Simulation summary

[ωB97M-V//ωB97X-D3(BJ)] ligand-transfer intermediate in the gas-phase reaction RhCl(CO)2 + Al(C2H5)3 → Rh(C2H5)(CO)2 + Al(C2H5)2Cl, singlet state, after bond formation but before bond cleavage (remark: not checked against measurements): relative enthalpy ΔH at 298 K (isolated reactants taken as zero) = -182.1 kJ/mol
[rev-vdW-DF2//r²SCAN+rVV10] AlMe3 adsorbed on bare β-Si3N4(10-10), coverage 0.76 per nm², reacted: split into AlCH3 (on N) and 2 × CH3 (on Si), 2 Al-C bonds opened (remark: not checked against measurements; counts from the monomer, though the vapour can be largely dimers): ΔE_ads, reactive, from the gas phase (exothermic < 0) = -7.85 eV